DFT results

MgSc4PtCu2 (space group R-3m, no. 166) was studied in PBEsol, where its bulk modulus equals 89 GPa. Within PBEsol, Ba2Pt4InSn (space group P-3m1, no. 164) is found to have a bulk modulus of 64 GPa. Within SevenNet-0 (machine-learned potential), Ti4CoGe3 (space group I4/mcm, no. 140) is found to have a bulk modulus of 144 GPa. CaCu3Si2Ge2O12 (space group C2/m, no. 12) was studied in B3LYP, where its bulk modulus equals 238 GPa. Within HISS, ZrRu2Si2 (space group I4/mmm) is found to have a bulk modulus of 222 GPa. Within PET-OMAD-S (machine-learned potential), V2Ta3Nb2C7 (space group R3m, no. 160) is found to have a bulk modulus of 292 GPa. Within PET-MAD-S 1.6 (machine-learned potential), Ta5W3 (space group Im-3m, no. 229) is found to have a bulk modulus of 172 GPa. Within r2SCAN, HfZr7O4 (space group Cm) is found to have a bulk modulus of 167 GPa. MgSbSe2I (space group C2/m) was studied in PBEsol, where its bulk modulus equals 34 GPa. Within SevenNet-0 (machine-learned potential), Au5Ag4Zn (space group P4/mmm, no. 123) is found to have a bulk modulus of 106 GPa. Within SevenNet-0 (machine-learned potential), Ba2Cu2SO3 (space group Fmmm) is found to have a bulk modulus of 80 GPa. Within MACE-MPA-0 (machine-learned potential), Hf4Mn2Fe3Co3 (space group P-1, no. 2) is found to have a bulk modulus of 162 GPa.